Calculated properties

When the reaction Rh(CH2CHCH2)(CO)* → Rh(CH2CHCH2)* + CO* on Rh(100) is calculated with RPBE//rev-vdW-DF2 (remark: this method puts whole depositions too far uphill), the reaction energy (each species adsorbed separately) is -0.15 eV.

When the reaction B-C + CH3OH → B-OCH3 + H-C of one molecule with one B-C bond in SiBCN (amorphous, 8 at% H, model formula Si28B24N54C8H10) (at one 1.42 Å bond picked for a low product, with the attacked B bonded to 1 N and 1 C, and the leaving C to 1 B and 2 Si at angles of 117° and 125° to the bond) is calculated with r2SCAN on r2SCAN+rVV10 geometries (remark: the same calculation in r2SCAN+rVV10 missed its lab check on reaction energies; the glass is a bond-switching model; this glass's gap and easiest reactions may be those of defects; the molecule splits at another bond first; the attacked bond doesn't fully break), the reaction energy (from the free gas and the empty glass, negative if favourable) is -1.82 eV.

We ran optB88-vdW//rev-vdW-DF2 on the dissociation of adsorbed cyclo[C(CH2CH3)(O)CHCHCHCH] into adsorbed EtCp and adsorbed O on the Ir(100) surface (remark: not checked against measurements) and found that its reaction energy (each species adsorbed separately) is -0.69 eV.

We ran optB88-vdW//rev-vdW-DF2 on SiBr2N(CH3)2* → SiBrN(CH3)2* + Br* on the Si-terminated Mo5Si3(110) surface (remark: not checked against measurements) and found that its reaction energy (each species adsorbed separately) is -0.69 eV.

We ran r2SCAN on r2SCAN+rVV10 geometries on the reaction Si-H + HCl → Si-Cl + H2 of one molecule with one Si-H bond in amorphous Si:H at 10 at.% H concentration (cell composition H12Si108) (single 1.49 Å Si–H bond, a low-TS choice, attacked Si with r(Si–H) = 1.49 Å and r(Si–Si) = 2.34, 2.36, 2.37 Å, leaving H linked to 1 Si) (remark: the same calculation in r2SCAN+rVV10 missed its lab check on reaction energies; a learned potential made the glass; some cells of the glass have a lower form) and found that its reaction energy (from the free gas and the empty glass, with the by-product removed to the gas, negative if favourable) is 0.24 eV.

When the etch step (*Ge)SiCl3 + H(g) → *Ge• + SiHCl3(g) (H• breaking the last Si-Ge back bond, from the Si side) on (111) surface of germanium with one H atop every top-layer Ge atom (1.25 nm² supercell) is calculated with HSE06-D3(BJ)//r2SCAN+rVV10 (remark: not checked against measurements), the reaction energy (from the separated reactants to the separated products) is -0.71 eV, the reaction energy (from the separated reactants to the adsorbed products, before desorption) is -1.20 eV and the desorption energy of the gaseous product is 0.49 eV.

We ran optB88-vdW//rev-vdW-DF2 on the reaction Ti(CH3CH(CH3)O)4* → Ti(CH3CH(CH3)O)3* + CH3CH(CH3)O* on Si-terminated C54-TiSi2(111) (remark: this method puts whole depositions too far uphill) and found that its reaction energy (each species adsorbed separately) is 0.05 eV.

When NiCl2* scission to NiCl* + Cl* over Ni-terminated δ-phase Ni2Si (100) (lattice axes b < a < c) carrying 3.8 preadsorbed N(CH3)2 per nm² (supercell area of 1.05 nm²) is calculated with optB88-vdW//rev-vdW-DF2 (remark: this method puts whole depositions too far uphill; the surface itself rearranges; the layer rearranges into a higher form than its reference, and a lower one may exist), the reaction energy (each species adsorbed separately) is -0.24 eV.